## tetragonal TiWCu intermetallic [P4/nmm], (100)-oriented surface, top layer TiWCu, then TiWCu
r²SCAN results
surface energy: 2.95 J/m2

## Pr4N2Te3 [Pnma], (011) surface, ending in Te over Pr
r²SCAN+rVV10 results
surface energy: 0.91 J/m2

## orthorhombic Sn3Te2S(011) [Immm], top layer half a layer of S, then Sn
r²SCAN+rVV10 results
surface energy: 0.32 J/m2

## cubic Zr3Zn intermetallic [Pm-3n], (211)-oriented surface, top layer Zr, then ZrZn
r²SCAN results
surface energy: 1.74 J/m2